Computed values

monoclinic CaHfW₂N₆ (C2/c) was studied in HSE06, where its calculated bandgap equals 2.87 eV.

Within HSEsol, orthorhombic MgSi₂B₁₂ (Pbam) is found to have a calculated bandgap of 2.47 eV.